According to vdW-DF2, an Ag(Pd) center (next to 6 Au, 2 Cr and 4 Pd) in Au2Pd3Cr [P2/m] (1 of 12 replaced) has a near-Fermi-level density of states (DOS, window half-width ≈ 0.4 eV) of 0.771 states/eV per atom, a total spin moment per cell of 0.000 Bohr magnetons and a largest on-site spin moment of 3.229 Bohr magnetons.

According to WC, NiNbSi [Pnma] has a near-Fermi-level density of states (DOS, window half-width ≈ 0.4 eV) of 0.621 states/eV per atom.

According to optB88-vdW, In substituting for Mg (next to 2 Ga, 8 Mg and 2 Zn) in Mg6ZnGa [Fmmm] (1 in 24) has a near-Fermi-level density of states (DOS, window half-width ≈ 0.4 eV) of 0.387 states/eV per atom.

According to SCAN+rVV10, a Ga(Ir)^{0} center in GaIrCaBa [R3m] (supercell size: 28 atoms) has a near-Fermi-level density of states (DOS, window half-width ≈ 0.4 eV) of 0.749 states/eV per atom.

According to TASK, LaYCo4 [Pmmm] has a near-Fermi-level density of states (DOS, window half-width ≈ 0.4 eV) of 0.612 states/eV per atom, a spin polarization near E_F of -33.00 % and a largest on-site spin moment of 1.559 Bohr magnetons.

At the LDA level, Cu6ScO8 [Fm-3m] shows a near-Fermi-level density of states (DOS, window half-width ≈ 0.4 eV) of 0.426 states/eV per atom.

According to PBEsol, FeCo5Ga2 [I4/mmm] has a near-Fermi-level density of states (DOS, window half-width ≈ 0.4 eV) of 0.864 states/eV per atom, a spin polarization near E_F of -52.50 % and a largest on-site spin moment of 2.731 Bohr magnetons.

At the BEEF-vdW level, GaPt6Ba2Ge [R-3m] shows a near-Fermi-level density of states (DOS, window half-width ≈ 0.4 eV) of 0.393 states/eV per atom.

At the HISS level, MgMoRh2 [P4/mmm] shows a near-Fermi-level density of states (DOS, window half-width ≈ 0.4 eV) of 0.505 states/eV per atom.

At the r2SCAN level, Pb substituting for Cu in LaCuO3 [R-3c] (1 in 8) shows a near-Fermi-level density of states (DOS, window half-width ≈ 0.4 eV) of 0.261 states/eV per atom.

According to PBEsol, Ni substituting for Pt in La3Pt2Zn4 [C2/m] (1 in 6) has a near-Fermi-level density of states (DOS, window half-width ≈ 0.4 eV) of 0.710 states/eV per atom.

According to HSEsol, Co5RhMo2 [Amm2] (remark: doubtful: the average over energy may be far from the value at the Fermi level itself, and can even change the other way) has a near-Fermi-level density of states (DOS, window half-width ≈ 0.4 eV) of 0.538 states/eV per atom and a spin polarization near E_F of 8.25 %.

According to r2SCAN, a Lu(Pd) center in cubic palladium diselenide (1 of 8 replaced) has a near-Fermi-level density of states (DOS, window half-width ≈ 0.4 eV) of 0.548 states/eV per atom.

According to PBEsol, an Ir(Pt) center in Zn4Pt2Ba [P42/mnm] (1 of 8 replaced) has a near-Fermi-level density of states (DOS, window half-width ≈ 0.4 eV) of 0.307 states/eV per atom.

According to MN15-L, a Ta(Al) center in fcc aluminum (3.7% Ta substitution) has a near-Fermi-level density of states (DOS, window half-width ≈ 0.4 eV) of 0.394 states/eV per atom.

According to PBEsol, Ni2Mo2NbTi7 [I4mm] has a near-Fermi-level density of states (DOS, window half-width ≈ 0.4 eV) of 1.264 states/eV per atom, a maximum zone-centre vibrational frequency of the computational cell of 273.7 1/cm and a formation energy referenced to the P4/mmm phases of Ti4MoNi and Nb4MoNi of 5.344 meV per atom.